Calculations on a complex of a fluorine substitutional on carbon and a vanadium substitutional on silicon in 4H-carborundum (4H polytype, charge +3, spin 1/2, on the quasi-cubic site of C and the quasi-cubic site of Si, about C1 symmetry, nucleus: C with 3 Si at 1.86 to 1.92 Å and 1 V at 1.89 Å, 1.89 Å from the atom with the most spin) with HSE06 yield an isotropic ¹³C hyperfine coupling a of -17.5 MHz, an axial ¹³C hyperfine coupling b (A∥ = a + 2b) of -1.65 MHz, a net spin on the atom (in its Voronoi cell) of -0.040 electrons, a net s spin on the atom (in its PAW sphere) of -0.003 electrons and a net p spin on the atom (in its PAW sphere) of -0.029 electrons.
Calculations on substitutional vanadium in diamond (carbon) (charge -1, spin 1, about Td symmetry, nucleus: C with 4 C at 1.52 to 1.54 Å, 5.06 Å from the atom with the most spin, mean of 12 alike) with r2SCAN on HSE06 geometries (remark: in a test radical the isotropic part was over 25% off the all-electron value) yield an isotropic ¹³C hyperfine coupling a of 1.00 MHz and an axial ¹³C hyperfine coupling b (A∥ = a + 2b) of 0.10 MHz.